Computed values

formula	symmetry	system	method	remark	near-Fermi-level density of states (DOS, window half-width ≈ 0.2 eV) [states/eV per atom]
Cu3 Pd1 Pt2	P4/mmm, no. 123	-	LDA	-	0.988
Ag1 Ba1 Ga1 Zn2	Imm2, no. 44	pressure: 2 GPa	GGA-PBEsol	-	0.491
In7Sn2	P-31m	+1.6% biaxial strain in the (11-20) plane, other dimensions held	r²SCAN	doubtful	0.442
Bi1 La2 O2	I4/mmm, no. 139	-	HSE06	-	0.126